Computed values

iridium nitride Ir$_4$N (space group Pm$\bar{3}$m, #221); revTPSS; N(E) within ~0.2 eV of E$_F$: 1.418 states/eV per atom
SnSi7C2 (space group Imm2); GFN1-xTB (tight binding) (remark: doubtful: it relaxed to a cell whose proportions differ from the given one's by over 8%); N(E) within ~0.2 eV of E$_F$: 0.298 states/eV per atom
Ge1 Pb1 Sn2 (space group P$\bar{6}$m2, #187), +1.6% isotropic strain within the (10$\bar{1}$0) plane; r²SCAN; N(E) within ~0.2 eV of E$_F$: 0.152 states/eV per atom; E$_{strain}$: 3.779 meV atom⁻¹; average in-plane stress (σ$_{xx}$ + σ$_{yy}$)/2 (tensile > 0): 1.212 GPa
nickel sulfide Ni$_3$S (space group C2/m, #12), at 15 GPa; PBEsol; N(E) within ~0.2 eV of E$_F$: 0.854 states/eV per atom
Hf$_2$FeIr$_3$ intermetallic (space group Cmmm, #65); AM05; N(E) within ~0.2 eV of E$_F$: 0.852 states/eV per atom; spin polarisation of the electronic states near the Fermi level: -54.58 %; maximum local spin moment: 2.471 μ_B
Fr2CuCl5 (space group P4/mmm); mBEEF (remark: doubtful: the average over energy may be far from the value at the Fermi level itself, and can even change the other way); N(E) within ~0.2 eV of E$_F$: 0.381 states/eV per atom
Hf4InGa (space group Cmmm); HSE06; N(E) within ~0.2 eV of E$_F$: 0.299 states/eV per atom
rock-salt VN, at 16 GPa; LDA; N(E) within ~0.2 eV of E$_F$: 0.724 states/eV per atom; Fermi velocity averaged over the Fermi surface: 4.933 10⁵ m/s
titanium tantalum vanadium nitride Ti$_2$TaVN$_2$ (space group P4mm, #99); r²SCAN+rVV10; N(E) within ~0.2 eV of E$_F$: 0.476 states/eV per atom
Ge1 Nd1 Pt2 Si1 (space group I4mm, #107); optB88-vdW+U+SOC; N(E) within ~0.2 eV of E$_F$: 0.645 states/eV per atom; maximum local spin moment: 2.829 μ_B; maximum absolute local orbital moment: 0.690 μ_B
Ti2Pt3Rh3 (space group R-3m), on the lattice of Ti2Zn3Rh3; r²SCAN; N(E) within ~0.2 eV of E$_F$: 0.528 states/eV per atom
Ta$_3$NbW$_2$Pt$_2$ intermetallic (space group Pmm2, #25); LDA; N(E) within ~0.2 eV of E$_F$: 0.790 states/eV per atom